First-principles data

CCSD(T)//ωB97X-D3(BJ) run on the gas-phase dissociative electron attachment e⁻ + Zr(vinyl)4 → Zr(vinyl)3⁻ (rearranged) + C2H3 (remark: not checked against measurements; a ground state's spin is unsure) finished: thermochemical threshold energy at 0 K = 2.71 eV